Simulation summary

Within PET-OMat-S (machine-learned potential), Sc2NiPtSe7 (scandium nickel platinum selenide) [Imma, #74] is found to have a Voigt–Reuss–Hill shear modulus of 29.01 GPa, a VRH-averaged elastic modulus E of 77.98 GPa, a highest Γ-point phonon frequency of the simulation cell of 265.3 cm^-1, a formation energy referenced to the Fd-3m phases of Sc2Ni2Se7 and Sc2Pt2Se7 of 2.388 meV atom⁻¹, a Poisson's ratio from the Hill-averaged bulk and shear moduli of 0.344 and a polycrystalline longitudinal elastic wave velocity v_l of 4.426 km/s.

intermetallic Au4InSn5 [C2/m, #12] was studied in DFT (PBEsol), where its a-axis length equals 8.519 angstrom, its cell parameter along the b axis equals 15.64 angstrom and its unit cell dimension c equals 4.355 angstrom.

Within HSE12, a (010) slab of intermetallic La3In2Ga2 [C2/m, #12] (d_slab = 6.2 Å) is found to have a workfunction of 3.3 eV.

A (101) slab of intermetallic YHf4Ru5 [P4/mmm, #123] (d_slab = 12.7 Å) was studied in DFT (PBEsol), where its near-Fermi-level density of states (DOS, window half-width ≈ 0.2 eV) equals 0.393 states/eV per atom.

Within SCAN+rVV10, substitutional iridium on the magnesium site in B1 magnesium selenide (1/16 substitution) is found to have a calculated width of the largest electronic gap close to E_F of 1.462 eV and a calculated HOMO-LUMO gap of 0.000 eV. In the lab, undoped MgSe (zincblende, F-43m) shows a band gap of 4.0 eV.

Within WC, a (001) slab of Ba2SnTe3 (barium tin telluride) [C2/c, #15] (d_slab = 18.1 Å) (remark: doubtful: it includes the strain energy of another functional's geometry) is found to have a specific surface energy of 0.4 J m⁻².

Within hybrid DFT (HSE06), HfZrAsP [R3m, #160] (remark: doubtful: it includes the strain energy of another functional's geometry) is found to have a formation energy of -1.4 eV per atom.

A (110) slab of intermetallic MgScZnIn [F-43m, #216] (d_slab = 16.8 Å) was studied in PET-OMat-S (machine-learned potential), where its specific surface energy equals 0.7 J m⁻².

Within OFR2, Se substituting for S in K2MoO3S [P-1] (1 in 4) is found to have a calculated width of the largest electronic gap close to E_F of 2.971 eV and a calculated HOMO-LUMO gap of 2.971 eV.

ordered Cd0.6Hg0.4Se [Imm2, #44] was studied in hybrid DFT (HSE06), where its volume per atom equals 29 Å^3/atom.

A neutral gallium antisite on the antimony site in In2GaAsSb2 [I-4m2, #119] (30-atom supercell, elemental reference states) was studied in DFT (r2SCAN), where its defect formation enthalpy ΔH_f equals 1.4 eV.

Y6VO12 [R-3] was studied in DFT (LDA), where its near-Fermi-level density of states (DOS, window half-width ≈ 0.4 eV) equals 0.588 states/eV per atom.

Within DFT (r2SCAN), Zn2CdTe3 (zinc cadmium telluride) [Cmc2_1, #36] is found to have a calculated width of the largest electronic gap close to E_F of 1.575 eV and a calculated HOMO-LUMO gap of 1.575 eV.

A (110) slab of tantalum(III) nitride [I4_1md, #109] (d_slab = 13.3 Å) was studied in HISS+SOC, where its E_vac − E_CBM equals 2.3 eV.

Zr3MnIn6 [Pm] was studied in hybrid DFT (HSE06), where its calculated band gap equals 0.0 eV.

Within DFT (r2SCAN), substitutional palladium on the copper site (next to 4 Ag and 8 Cu) in intermetallic AgCu3 [C2/m, #12] (doped with 5.56% palladium) is found to have a near-Fermi-level density of states (DOS, window half-width ≈ 0.4 eV) of 0.289 states/eV per atom.